Calculated properties

Within HSE06 ΔSCF, a Ga atom (bonded to 1 O at 1.83 Å and 2 As at 2.45 to 2.47 Å; 3.2 Å from the defect's centre; 0.6 Å into the In0.5Ga0.5As from the interface) at an O vacancy (charge 0; 0.8 Å into the amorphous Al2O3 from the interface) in a stack of Al2O3/cation-terminated In0.5Ga0.5As(001) (remark: atoms' shifts narrowly missed their lab check; one small model of the interface; the alloy is an ordered stand-in; atoms move off their sites) is found to have an EB(Ga 2p, with defect) − EB(Ga 2p, same atom without defect) of 0.15 eV.
initially bare α-quartz SiO2(0001), closed by siloxane bridges, after replacing 3.5 O per nm² by S (1.44 nm² cell) was studied in RPBE//r2SCAN+rVV10, where its vacuum potential energy step change from the unmodified surface, relative to the deep-slab potential equals -0.01 eV.